Simulation summary

formula & symmetry & system & lab value & theory & theoretical energy gap [eV] \\
\hline
BaAl2SiSe6 & P1 & - & - & r2SCAN meta-GGA & 2.8 \\
rocksalt indium(II) selenide & Fm-3m, cubic & biaxial ε$_∥$ = +0.75%, (001) plane & unstrained InSe (phase not stated): band gap 1.3 eV (298 K, direct, bulk) & HSE06 hybrid DFT & 0.0 \\